Calculated properties

Within r2SCAN meta-GGA, MnCoF<sub>6</sub> in R-3 is found to have a theoretical E<sub>gap</sub> of 0.86 eV.
Within GW (G0W0@r2SCAN), ZnCdSeTe in P3m1 is found to have a theoretical E<sub>gap</sub> of 1.84 eV.
AgCuHgSnTe<sub>4</sub> in I-4 (under uniaxial strain of -1.5% in the [100] direction) was studied in r2SCAN meta-GGA, where its theoretical E<sub>gap</sub> equals 0.00 eV.
Within r2SCAN meta-GGA, Cs<sub>2</sub>NaTiCl<sub>6</sub> in Fm-3m (at p = 3 GPa) (remark: doubtful: the run may have ended in a false, metastable or unconverged electronic or spin state) is found to have a theoretical E<sub>gap</sub> of 0.00 eV.